Simulation summary

Crystal  Space group  Case  Functional  Result
Ba8O23Pd8  #2  ISPIN = 1  r2SCAN  formation energy from the elements -1.65 eV atom⁻¹
Be(HCO3)2  #20  -  HSE06  calculated smallest valence-to-conduction band separation at the same k-point 7.93 eV
BCo4Y (11-23) surface  #191  -  r2SCAN  specific surface energy 2.27 J/m^2
As6Au5Bi3ReSb3 (10-11) surface  #147  -  the study of adsorption in HSE06 (starting from r2SCAN's structures)  ΔE_ads(COOH) at the HSE06 level -0.52 eV